First-principles data

formula	space group	method	remark	excess enthalpy over a mechanical mixture of P21/m CsHgBrI2 and P21/m CsHgBrCl2 [meV atom⁻¹]
monoclinic Cs2Hg2Br2ICl3	Pm	GGA-PBEsol	doubtful: the cell and its end members may not have kept one structure	4.999